* low-cristobalite SiO2(101) carrying 4.9 single silanol (≡Si–OH) sites per nm², etch step (*CH2)(*O)2SiF + HF(g) + NH3(g) → (*CH2)(*O)SiF2 + *OH + NH3(g) (HF breaking the Si-O back bond, with NH3 as the proton's relay; CH2 in place of one of the site's O neighbours), 1.63 nm² cell: RPBE//r2SCAN+rVV10 (remark: r2SCAN+rVV10 missed its lab check on barriers; a better way to the gas may need less; a lower adsorbed state, with the proton already passed, may exist) overall barrier height (greatest energy of any state above any preceding one, desorption steps included) 1.58 eV
* outward diffusion of B at the stepped Mo(321) surface, 1.8 B atoms/nm², from its most stable site 2.15 to 4.3 Å deep to that up to 2.15 Å deep: BEEF-vdW on rescaled rev-vdW-DF2 geometries (remark: not checked against measurements) effective barrier for the overall process, ZPE not included 1.25 eV
* Ru(0001) with 1.0 F per nm² on its terrace, etch step *RuO3 + *F → RuO3F(g) (the Ru is an adatom, and takes F from the terrace), 1.01 nm² cell: RPBE//r2SCAN+rVV10 (remark: not checked against measurements; other bonds change too; the open-shell product is less sure) overall barrier height with desorption, max(Ej − Ei) for state j after state i 3.72 eV
* diffusion of C toward the bulk at the stepped Ir(211) surface, 1.4 C atoms/nm², from its most stable site on the surface to that up to 2.15 Å deep: BEEF-vdW on rescaled rev-vdW-DF2 geometries effective barrier for the overall process, ZPE not included 1.12 eV
* bare Si(100)-p(2×2) buckled-dimer surface, etch step (*Si)2(*SiF)SiF → the surface without it + SiF2(g) (SiF2 leaving, with its neighbour's F; once the site has reacted with 1 F2), 1.18 nm² cell: RPBE//r2SCAN+rVV10 (remark: r2SCAN+rVV10 missed its lab check on barriers; for the first to leave a perfect terrace; it's only for a move to another site; other bonds change too; the saddle may be that of another motion) overall barrier height with desorption, max(Ej − Ei) for state j after state i 3.79 eV
* chlorinated monoclinic HfO2(-111), with 2.3 terminal Cl and 6.9 bridging Cl per nm², etch step *HfCl2 + *O + HF(g) + HF(g) → *HfCl2-F + *O-H + HF(g) (HF splitting its H-F bond over HfCl2 and O, with a second HF as the proton's relay), at a site where one Hf atom starts bonded to O at 1.98, O at 2.03, O at 2.06, O at 2.17, O at 2.31, Cl at 2.42, Cl at 2.73 Å, 1.31 nm² cell: rev-vdW-DF2//r2SCAN+rVV10 (remark: not checked against measurements; a better way to the gas may need less; a higher saddle may lie on the way; includes the strain of a crowded layer) overall barrier height with desorption, max(Ej − Ei) for state j after state i 1.41 eV
* W(110) with 8.0×10¹⁴ F/cm² on its terrace, etch step *WOF2 + *F → WOF3(g) (the W is an adatom, and takes F from the terrace), 1.13 nm² cell: rev-vdW-DF2//r2SCAN+rVV10 (remark: not checked against measurements; a higher saddle may lie on the way; the open-shell product is less sure; the saddle may be that of another motion) overall barrier height with desorption, max(Ej − Ei) for state j after state i 3.84 eV
* outward O diffusion at NiSi2(111) (Si-terminated), 2.0 O atoms/nm², from its most stable site up to 2.58 Å deep to that on the surface: BEEF-vdW on rescaled rev-vdW-DF2 geometries (remark: not checked against measurements) effective barrier for the overall process, ZPE not included 0.97 eV
* Cu(100) with 1.0×10¹⁴ I/cm² on its terrace, etch step *CuI + *I → CuI2(g) (the Cu is an adatom, and takes I from the terrace), 1.01 nm² cell: RPBE//r2SCAN+rVV10 (remark: not checked against measurements; a higher saddle may lie on the way; the open-shell product is less sure) overall barrier height with desorption, max(Ej − Ei) for state j after state i 2.39 eV
* C diffusion into the Al/Sc-terminated Al3Sc(111) surface, 1.1 C atoms/nm², from its most stable site on the surface to that up to 2.15 Å deep: rev-vdW-DF2 (remark: not checked against measurements) effective barrier for the overall process, ZPE not included 0.68 eV, change in the energy barrier on including zero-point energy -0.02 eV, preexponential factor A at 300 °C 6.3e+12 s⁻¹
* Rh(111) with 4.0×10¹⁴ Br/cm² on its terrace, etch step *RhBr + *Br → RhBr2(g) (the Rh is an adatom, and takes Br from the terrace), 0.99 nm² cell: RPBE//r2SCAN+rVV10 (remark: not checked against measurements; a higher saddle may lie on the way; another form of the site takes a further ligand with no barrier; its electronic state is in doubt; r2SCAN+rVV10's magnetism here may be an artefact; the open-shell product is less sure) overall barrier height with desorption, max(Ej − Ei) for state j after state i 2.55 eV
* (0001) surface of fluorinated α-Al2O3, 15.3 F atoms/nm², ligand transfer F* + Al(CH3)3 → CH3* + AlF(CH3)2, which hands CH3 to a top Al atom (originally bonded to 3 O and 3 F), 1.37 nm² cell: rev-vdW-DF2//r2SCAN+rVV10 (remark: r2SCAN+rVV10 missed its lab check on barriers; a surface atom is also pulled from its site; the product has a lower form) overall barrier height with desorption, max(Ej − Ei) for state j after state i 2.10 eV
* inward diffusion of N at the Si-terminated tetragonal MoSi2(112) surface, the most weakly bound atom of an adsorbed layer of 4.8 N atoms/nm² (4 per cell), with the others left on the surface, from its most stable site on the surface to that up to 2.15 Å deep: r2SCAN+rVV10 on rescaled rev-vdW-DF2 geometries (remark: not checked against measurements) effective barrier for the overall process, ZPE not included 2.17 eV
* β-Si3N4(0001) with 6.0 NH2 and 6.0 NH per nm², reaction N-H* + HfCp(NMe2)3 → N-Hf(C5H5)(NMe2)2* + HNMe2 (first ligand exchange), 1.50 nm² cell: rev-vdW-DF2//r2SCAN+rVV10 (remark: r2SCAN+rVV10 missed its lab check on barriers; includes a rearrangement after desorption) overall kinetic barrier for reaction and desorption (largest cumulative climb between any state and a later one) 1.25 eV